Simulation summary

r2SCAN run on hexagonal ZrAgSn [P6_3mc, hexagonal] finished: mean Bader basin volume (Zr) = 17.0 Å³, mean Bader basin volume (Ag) = 20.6 Å³, mean Bader basin volume (Sn) = 24.6 Å³
r2SCAN run on rhombohedral Hf3MnFe8 [R3m, rhombohedral] finished: mean Bader basin volume (Hf) = 14.1 Å³, mean Bader basin volume (Mn) = 13.7 Å³, mean Bader basin volume (Fe) = 14.0 Å³
r2SCAN run on Pt5Cu7 [C222] finished: mean Bader basin volume (Pt) = 16.6 Å³, mean Bader basin volume (Cu) = 11.0 Å³
r2SCAN+U run on cubic Mn(NO3)2 (manganese nitrate) [Pa-3, cubic] finished: mean Bader basin volume (Mn) = 10.8 Å³, mean Bader basin volume (N) = 5.7 Å³, mean Bader basin volume (O) = 14.2 Å³